Q: What does DFT-PBEsol give for orthorhombic MoO₁₂W₃ (#25)?
A: The ΔHf is -2.16 eV per atom.

Task: estimate the SevenNet-0 (machine-learned potential) result for monoclinic HfO₅W (#6) (ε_biax = -1.5% in the (100) plane).
Answer: atomic volume 14.0 A^3/atom

Task: estimate the HSE03 result for monoclinic Ba₂LaNbO₆ (#12) (ε_biax = -0.8% in the (010) plane).
Answer: calculated lowest direct bandgap 4.449 eV

Q: What does DFT-PBEsol give for tetragonal GeLaO₈SiTa (#119) (ε_biax = +1.5% in the (100) plane) (remark: doubtful)?
A: The hole conductivity effective mass (directional harmonic mean) is 0.860 m_0 and the ΔE vs. the undeformed cell is 7.238 meV/atom.

Task: estimate the DFT-PBEsol result for trigonal Al₂In₄NSb₅ (#156).
Answer: ΔHf 0.15 eV per atom

Task: estimate the DFT-r2SCAN result for cubic nickel disilicide (NiSi₂) (#225) ([001] axis strained uniaxially by +3%).
Answer: calculated density 4.867 g/cc, mean nearest-neighbor separation 2.336 angstrom, shortest center-to-vertex distance in the Si coordination polyhedron 2.336 angstrom, largest Si–ligand distance in the first coordination shell 2.336 angstrom and mean lateral strain ε_lat -1.155 %
Experiment gives unstrained NiSi2 (Fm-3m) a density of 4.83 g/cm³.

Q: What does PET-OMat-S+D3(BJ) (machine-learned potential) give for hexagonal C₂SiTi (#186) (remark: without LO-TO splitting)?
A: The highest Γ-point phonon frequency is 801 cm^-1.

Q: What does DFT (LDA) give for tetragonal LaLiOS (#129)?
A: The ΔHf is -2.69 eV per atom.